an adatom of Al on the Se face of free-standing Janus 2H-WSSe monolayer was studied in dielectric-dependent range-separated hybrid r2SCAN (remark: a charge is only barely stable; such values missed their lab check), where its acceptor ionization energy (0/1-) equals 2.68 eV, its E_CBM - E(0/1-) equals 0.08 eV and its charge-state transition energy E(0/-1) on the absolute vacuum scale equals -3.43 eV.

Within G0W0 from r2SCAN + r2SCAN relaxation energies, an Ag-on-Hf substitution in HZO [P2_1] (ordered phase of the alloy) (remark: less sure for a partly filled d or f shell; the host's gap may be too narrow; not converged with the cell's size; not checked against measurements) is found to have an acceptor ionization energy (0/1-) of 1.12 eV, an E(1-/2-) - E_VBM of 1.90 eV and an E(2-/3-) - E_VBM of 2.95 eV.

Within DD-RSH-CAM, Ag on Dy's site in Dy2O3 [Ia-3] (on the 8a site with 6 O neighbours at a mean 2.28 Å) (remark: less sure for a partly filled d or f shell; the host's gap may be too wide) is found to have an acceptor ionization energy (0/1-) of 2.55 eV, an E_CBM - E(0/1-) of 4.18 eV, an E(1-/2-) - E_VBM of 3.29 eV and an E_CBM - E(1-/2-) of 3.43 eV.

Within DFT-r2SCAN, a Nb–Ge defect pair (Nb(Zr)–Ge(Zr)) in monoclinic zirconia [P2_1/c] (energetically preferred configuration in each charge state) (remark: its two charges lie on unlike sites or axes; not checked against measurements) is found to have an E(1-/2-) - E_VBM of 3.57 eV, a pressure coefficient of ε(-1/-2) − EV of 23 meV/GPa and a shift per unit pressure of the (-1/-2) trap depth measured from the conduction band edge, EC − ET of -22 meV/GPa.

an interstitial Sr atom in phosphosilicate glass with P/Si ratio 1/8 (average of the lowest-energy sites of the cells) was studied in PBEsol on r2SCAN geometries (remark: not checked against measurements; the glass is a bond-switching model; a charge between them is left out, as it didn't stay on the guest), where its E(2+/0) - E_VBM equals 2.94 eV.

A Be-on-Bi substitution in BiSbTe3 [P2/m] (ordered phase of the alloy) was studied in HSE06 + a hydrogenic model with r2SCAN's band mass (remark: an unsure finite-size correction; spin-orbit coupling matters here, and is left out; this method missed its lab check), where its acceptor ionization energy (0/1-) equals 0.00 eV and its E_CBM - E(0/1-) equals 0.63 eV.

Ta in an interstitial position in Al3GaP4 [P-43m] (ordered phase of the alloy) was studied in DFT-HSE06 (remark: a lower state may be missing; spin-orbit coupling matters here, and is left out; less sure for a partly filled d or f shell; this method missed its lab check), where its E(2+/1+) - E_VBM equals 1.07 eV, its E_CBM - E(2+/1+) equals 1.24 eV, its E(1+/0) - E_VBM equals 1.80 eV and its donor ionization energy (1+/0) equals 0.50 eV.

As in an interstitial position in Zn4SeS3 [P-43m] (ordered phase of the alloy) was studied in G0W0 from r2SCAN + r2SCAN relaxation energies (remark: a lower state may be missing; the guest may have taken a host atom's site; an unsure finite-size correction; the host's gap may be too narrow; not converged with the cell's size; not checked against measurements), where its E(3+/1+) - E_VBM equals 0.80 eV.

A P-on-O substitution in monoclinic gallium oxide (on the O site with 4 Ga neighbours at a mean 2.01 Å, and after taking an electron on the O site with 3 Ga neighbours at a mean 1.87 Å, net spin 0 μB at charge +7 and 1 μB at charge +6) was studied in DFT-HSE06 (remark: it has rearranged away from the named sites; the same atoms are lower as another defect; one charge is never the lowest (negative U); an unsure charge correction), where its E(7+/6+) - E_VBM equals 1.67 eV and its E_CBM - E(7+/6+) equals 2.54 eV.

Within HISS, a Zn-on-Si substitution in zinc-blende SiGe [F-43m] (chemically ordered alloy, total spin moment of 2 μ_B in the 0 charge state and 1 μ_B in the -1 charge state) (remark: the spin is unsure; this method missed its lab check) is found to have an acceptor ionization energy (0/1-) of 0.16 eV and an E_CBM - E(0/1-) of 1.19 eV.

Within G0W0 from r2SCAN + r2SCAN+rVV10 relaxation energies, a Rh-on-Ge substitution in Ge4SeS3 [P-1] (chemically ordered alloy, 2i lattice site, coordination shell of 2 S and 1 Se with mean radius 2.48 Å) (remark: a lower state may be missing; less sure for a partly filled d or f shell; not converged with the cell's size; not checked against measurements) is found to have an E(1+/0) - E_VBM of 0.53 eV and an acceptor ionization energy (0/1-) of 0.86 eV.

Within DFT-HSE06, Ru in an interstitial position in AlInP2 [P-4m2] (remark: a lower state may be missing; less sure for a partly filled d or f shell; a charge may not be stable; this method missed its lab check) is found to have an acceptor ionization energy (0/1-) of 1.91 eV, an E_CBM - E(0/1-) of 0.36 eV, an E(1-/2-) - E_VBM of 2.05 eV and an E_CBM - E(1-/2-) of 0.22 eV.

Within r2SCAN+rVV10 with spin–orbit coupling, the (C_S)_2 complex on adjacent sites across the thickness of a free-standing 2H-WS2 single layer (remark: such values missed their lab check) is found to have an acceptor ionization energy (0/1-) of 0.73 eV, an E_CBM - E(0/1-) of 0.98 eV, a charge-state transition energy E(0/-1) on the absolute vacuum scale of -4.99 eV, an E(1-/2-) - E_VBM of 1.82 eV, an E_CBM - E(1-/2-) of -0.11 eV and a charge-state transition energy E(-1/-2) on the absolute vacuum scale of -3.91 eV.

Ti on Mg's site in MgZn3Se4 [P-43m] (an ordered alloy) was studied in DD-RSH-CAM (remark: less sure for a partly filled d or f shell; this method missed its lab check), where its E(2+/1+) - E_VBM equals 0.45 eV, its E_CBM - E(2+/1+) equals 2.92 eV, its E(1+/0) - E_VBM equals 1.75 eV and its donor ionization energy (1+/0) equals 1.62 eV.

Pd in an interstitial position in normal spinel magnesium aluminate was studied in r2SCAN with HSE06 band edges (remark: a lower state may be missing; less sure for a partly filled d or f shell; the host's gap may be too narrow), where its E(2+/1+) - E_VBM equals 3.04 eV, its E_CBM - E(2+/1+) equals 4.14 eV, its E(1+/0) - E_VBM equals 4.03 eV, its donor ionization energy (1+/0) equals 3.16 eV, its E(0/2-) - E_VBM equals 6.42 eV and its E_CBM - E(0/2-) equals 0.77 eV.

B in an interstitial position in GeAsSe [Pnna] was studied in r2SCAN+rVV10 with HSE06 band edges (remark: a lower state may be missing; a charge may not be stable), where its acceptor ionization energy (0/1-) equals 1.39 eV, its E_CBM - E(0/1-) equals 0.88 eV, its E(1-/2-) - E_VBM equals 1.92 eV, its E_CBM - E(1-/2-) equals 0.35 eV, its E(2-/3-) - E_VBM equals 1.99 eV and its E_CBM - E(2-/3-) equals 0.28 eV.